Calculated properties

The reaction Hf(NEtMe)4 → HfC12H32N4(H)* (in which the surface's O-H bond parts, with what it took from the surface in brackets; Hf(NEtMe)4 = tetrakis(ethylmethylamido)hafnium) at a full inhibitor layer of butylphosphonic acid (bound by BuPO3H2 + OH* → PC4H10O3* + H2O; 3.3 per nm²), less one molecule per cell, on amorphous HfO$_{2}$ film surface with an areal OH density of 6.7/nm² (surface cell area 1.19 nm², p = 10 Pa) was studied in transition-state theory on ωB97M-V//r²SCAN+rVV10 (remark: not checked against measurements; from a constrained structure, not a true saddle; one patch of a glass that a learned potential made; the product can fall back, so it assumes a further step that takes 1 s; with estimated vibrations), where its log10 of the net rate per site in s⁻¹, ignoring competing reactions (250 °C) equals 1.7 and its log10 of the net rate per site in s⁻¹, ignoring competing reactions (350 °C) equals -1.5.